First-principles data

[SOGGA] Al1 B1 Ga1 In1 Sb4 in I-4, no. 82 (remark: doubtful): average electron effective mass = 0.23 m₀
[PET-MAD-S 1.6 (machine-learned potential)] Y3LiCu2 in P4/mmm: heat of formation = -0.13 eV/atom
[GGA-PBEsol] Ag1 Ca2 Sn1 in Fm-3m, no. 225: volume = 25.6 A^3/atom
[r²SCAN] Ca2 Hf1 Sb4 Ta1 in P2/m, no. 10: mean distance d_avg of the 6 nearest atoms from the Ta site = 2.860 Å
[GGA-PBEsol] B1 In1 N4 Sc2 in Pm, no. 6: heat of formation = -0.88 eV/atom
[DFT-LDA] Mg1 Se4 Si1 Tl2 in I-42m, no. 121: volume = 24.5 A^3/atom
[r²SCAN] ZrTi3O2S2 in P3m1, on the lattice of ZrTi3C2S2: DOS near EF (about ±0.2 eV) = 0.675 states/eV per atom
[DFT-LDA] Li2PtH6 in Fm-3m: lowest optical phonon frequency at Γ (imaginary shown as negative) = 205.5 cm^-1, average electronic part of the relative permittivity = 4.689, long-wavelength index of refraction (isotropic average) = 2.166, ne − no = 0.000
[HISS] Cd8 Cu3 Pt1 in Pm-3m, no. 221: volume = 20.9 A^3/atom
[HISS] Al1 P1 in P42/mnm, no. 136: theoretical electronic band gap = 2.87 eV [observed: Al1 P1 (phase not stated): band gap = 2.45 eV (approximate)]
[GGA-PBEsol] Co2 Ru3 W1 in P-6m2, no. 187 (remark: without LO-TO splitting): highest-frequency Γ mode without LO–TO splitting = 286 cm^-1
[PET-OMat-S (machine-learned potential)] B2 Cu1 Ir2 Sc1 in Cmmm, no. 65 (remark: without LO-TO splitting): highest-frequency Γ mode without LO–TO splitting = 628 cm^-1
[GGA-PBEsol] Ca1 O3 Sr2 in P-3m1, no. 164: volume = 15.7 A^3/atom
[r²SCAN] Al3 Ca1 Cu2 in P6/mmm, no. 191: calculated density = 4.057 g/cc, mean distance to the closest neighbouring atom = 2.645 Å, length of lattice vector a = 5.379 Å, unit-cell parameter c = 4.053 Å, mean distance d_avg of the 8 nearest atoms from the Al site = 2.621 Å
[GGA-PBEsol] NbNi in P4/mmm, on the lattice of VNi (remark: without LO-TO splitting): highest-frequency Γ mode without LO–TO splitting = 347 cm^-1
[GGA-PBEsol] Ge4 S1 Se1 Te2 in R3m, no. 160, -1% biaxial strain in the (0001) plane: lowest optical phonon frequency at Γ (imaginary shown as negative) = 53.54 cm^-1
[GGA-PBEsol] In2PAs in P3m1, +2.4% biaxial strain in the (0001) plane, other dimensions held (remark: without LO-TO splitting): highest-frequency Γ mode without LO–TO splitting = 306 cm^-1
[optB88-vdW] Cs1 F3 Ge1 in R3c, no. 161: hole effective mass mh* harmonically averaged over directions = 1.400 m₀
[optB88-vdW] In2ZrN2 in R-3m: hole effective mass mh* harmonically averaged over directions = 0.179 m₀
[SCAN] Al4 Sc1 Ta1 in F-43m, no. 216: DOS near EF (about ±0.2 eV) = 0.250 states/eV per atom
[DFT-LDA] Ag1 Mg1 Pt6 in Fm-3m, no. 225: Voigt–Reuss–Hill shear modulus = 77.12 GPa, E_VRH = 209.3 GPa, elastic stiffness coefficient c11 = 310.3 GPa, elastic stiffness coefficient c12 = 210.3 GPa, elastic stiffness coefficient c44 = 103.1 GPa, Hill-averaged Poisson ratio = 0.357
[HSEsol] Ag4 C2 O5 S1 in Pm, no. 6: theoretical electronic band gap = 1.74 eV
[r²SCAN] Ir1 Pt1 in R-3m, no. 166, on the lattice of IrRh: mean distance to the closest neighbouring atom = 2.705 Å, mean distance d_avg of the 12 nearest atoms from the Pt site = 2.707 Å
[N12] RbCaH2F in P4/mmm, +1.6% uniaxial strain along [100], other dimensions held: static relative permittivity = 13.5